Simulation summary

Task: estimate the r2SCAN result for YZrCu2 (P4/mmm).
Answer: logarithmic derivative of the magnetic moment with respect to volume -2.17 and K 94.8 GPa

Q: What does r2SCAN give for La2IrCuGe4 (#38)?
A: The plasma frequency ω_p is 3.44 eV, the square root of the mean-square Fermi velocity is 5.27 ×10⁵ m/s, the product of resistivity and mean free path is 23.5 ×10⁻¹⁶ Ω m², the smallest principal plasma frequency is 2.03 eV, the maximum plasma energy ħω_p is 3.99 eV and the best-axis ρλ is 18.1 ×10⁻¹⁶ Ω m².

Q: What does r2SCAN give for Sc4MgAl3 (#123)?
A: The average Bader volume of Sc is 13.5 Å^3, the average Bader volume of Mg is 8.7 Å^3 and the average Bader volume of Al is 32.3 Å^3.

Q: What does r2SCAN give for HfZr2Ni2Pd2As4 (#6)?
A: The average Bader volume of Hf is 13.6 Å^3, the average Bader volume of Zr is 13.9 Å^3, the average Bader volume of Ni is 12.8 Å^3, the average Bader volume of Pd is 18.6 Å^3 and the average Bader volume of As is 21.0 Å^3.